O vacancy with added H near the interface of orthorhombic Hf0.5Zr0.5O2(100) on amorphous SiO2, in o-Hf₀.₅Zr₀.₅O₂, 0.3 Å away from interface 1 by TASK (remark: one site in one model; a metastable level in HSE06; includes a wider rearrangement of the stack; the same calculation in HSE06 missed its lab check) → transition level above valence band of orthorhombic Hf0.5Zr0.5O2 (0/-1) 3.13 eV